Simulation summary

rhombohedral AuAg (R-3m), neutral N$_{\mathrm{i}}$, in the silver-rich limit, using a cell of 32 atoms
functional: PBEsol
remark: doubtful: it includes the strain energy of another functional's geometry
E$_{form}$: 3.02 eV